trigonal Ge3SeTe2(11-20) surface (space group P3m1), slab thickness = 4.1 Å / LDA / E_vac − E_VBM 5.1 eV
rhombohedral potassium sulfhydrate (KHS) (space group R3m), (11-20) surface, slab thickness = 9.8 Å / HSE06 / E_vac − E_VBM 5.6 eV
rhombohedral La2NiTiO6(11-20) surface (space group R-3), slab thickness = 11.1 Å / HSE06 (remark: not the ground state) / E_vac − E_VBM 6.4 eV
monoclinic Sc4TiO4Se4(110) surface (space group C2/m), slab thickness = 10.1 Å / BEEF-vdW / E_vac − E_VBM 5.8 eV
monoclinic ordered Ga0.4Al0.6As0.2Sb0.8(010) surface (space group Cm), slab thickness = 4.3 Å / LDA / E_vac − E_VBM 5.3 eV
rhombohedral Sb2SSe2 (space group R-3m), ultrathin sheet, layer count 2 / rev-vdW-DF2 / E_vac − E_VBM 5.5 eV
triclinic lithium cadmium borate (LiCdBO3) (space group P-1), (001) surface, slab thickness = 5.5 Å / HSE06 / E_vac − E_VBM 6.9 eV
tetragonal NaMg2InSe4(100) surface (space group I-42m), slab thickness = 15.6 Å / BEEF-vdW / E_vac − E_VBM 5.7 eV
SrSbAsO6 (space group P312), (11-20) surface, 10.2 Å film / PBEsol / E_vac − E_VBM 7.2 eV
Al2SiTe (space group I-42d), (110) surface, 10.5 Å film / mBEEF / E_vac − E_VBM 5.4 eV
tetragonal ordered In0.8Al0.2Sb(100) surface (space group I-4m2), slab thickness = 9.1 Å / HISS / E_vac − E_VBM 5.2 eV
CaAlAsO (space group P63mc), (11-20) surface, 9.7 Å film / LDA / E_vac − E_VBM 4.8 eV
monoclinic gallium orthotantalate (GaTaO4) (space group C2/m), (110) surface, slab thickness = 7.2 Å / r2SCAN / E_vac − E_VBM 7.4 eV
MnAuO3 (space group P21/m), (100) surface, 17.8 Å film / HSE06 (remark: not the ground state) / E_vac − E_VBM 5.8 eV
tetragonal CuIn2PSe2(100) surface (space group I-4m2), slab thickness = 4.1 Å / HSE12 / E_vac − E_VBM 5.6 eV
tetragonal BeCdSn2As4(100) surface (space group I-4), slab thickness = 5.8 Å / r2SCAN / E_vac − E_VBM 4.9 eV
rhombohedral Ga5N2PAs2(11-20) surface (space group R3m), slab thickness = 5.5 Å / WC (remark: doubtful: the cell's symmetry or starting geometry may have kept it from a lower structure) / E_vac − E_VBM 5.0 eV
Pd2GeO6, As substituting for O (next to 2 Ge and 1 Pd) in a sheet, 1 in 30 / HISS (remark: doubtful) / E_vac − E_VBM 7.9 eV
trigonal RaGaAs(11-20) surface (space group P3m1), slab thickness = 13.1 Å / HSE06 / E_vac − E_VBM 3.0 eV
tetragonal CuHg2BS4(100) surface (space group I-4), slab thickness = 5.4 Å / HSE06 / E_vac − E_VBM 6.1 eV
SrAgVTe3 (space group P21/m), (010) surface, 8.4 Å film / optPBE-vdW / E_vac − E_VBM 4.3 eV
Li4CuNBr2 (space group Immm), (100) surface, 9.1 Å film / HISS+SOC / E_vac − E_VBM 3.9 eV
monoclinic Cu2ZrSSeTe(001) surface (space group C2/m), slab thickness = 14.0 Å / PBEsol / E_vac − E_VBM 4.2 eV
rhombohedral ordered Mg0.5Cd0.5S(11-20) surface (space group R3m), slab thickness = 6.1 Å / TASK / E_vac − E_VBM 6.2 eV